DFT results

According to r2SCAN, Ta4B3 (Cm, #8) has a total magnetic moment per atom of 0.0 μ_B/atom.

At the r2SCAN level, Ba3Mn4Zn4As4Te5 (P-4m2, #115) shows a shear modulus G of 25 GPa and a Young's modulus of 63 GPa.

At the r2SCAN+rVV10 level, Bi2NiS5 (P21, #4) shows a total magnetic moment per atom of 0.0 μ_B/atom.

At the r2SCAN+rVV10 level, SrY2Te4 (Cmcm, #63) shows a B0 of 45 GPa.

According to r2SCAN, MgMn4Ge3 (P4mm, #99) has a volumetric mass density of 5.87 g/cm3, a decomposition energy ΔEd (compound minus competing phases) of 63 meV atom⁻¹, a crystal binding energy relative to isolated atoms of 3.45 eV/atom and a total density of states (TDOS) at EF of 0.38 per eV per atom.

At the r2SCAN+U level, Zn2GaMoO5 (R3m) shows a volumetric mass density of 6.03 g/cm3 and a decomposition energy ΔEd (compound minus competing phases) of 18 meV atom⁻¹.

At the r2SCAN level, K2CoO3 (Cmcm, #63) shows a heat of formation of -1.5 eV/atom.

According to r2SCAN+rVV10, the (311) surface of In4Sb3As (P-43m, #215) has a γ_surf of 0.7 J m-2.

According to r2SCAN, BaOs2O6 (P4/m, #83) has a total magnetic moment per atom of 0.0 μ_B/atom.

At the r2SCAN+U level, NaFe4In2SbO12 (P21/c, #14) shows a computed band gap of 1.8 eV.

According to HSE06, Ba4Mo2TcO12 (R-3m, #166) has a computed smallest direct band-gap energy Eg,dir of 2.31 eV, a volumetric mass density of 6.54 g/cm3 and a decomposition energy ΔEd (compound minus competing phases) of 45 meV atom⁻¹.

At the AFQMC on cohesion (with the RPA's size correction) level, Ba2AsI (R-3m, #166) shows an atomisation energy per atom calculated with AFQMC of 3.75 eV/atom and a ratio of the correlation contribution to the total cohesive energy of 34 %.

At the r2SCAN+U level, La2CuAlO6 (R-3, #148) shows a heat of formation of -2.9 eV/atom.

Measurements on V2O5 (Pmmn) find a band gap of 2.1 eV. According to HSE06, V2O5 (Cm, #8) has a computed band gap of 1.7 eV.

At the r2SCAN+rVV10 level, MgAl2TeSe3 (Pnma) shows a total magnetic moment per atom of 0.0 μ_B/atom.

At the PBEsol+DMFT at 600 K with a fixed double counting level, Co5AlSi2 (Immm, #71) (double counting: fixed, bands: pbesol, kelvin: 600) shows a spectral weight on magnetic ions normalised to the total at the poorer edge of the DMFT energy gap, assigned 0 if there is no gap or a broad band sets it of 0.00 %.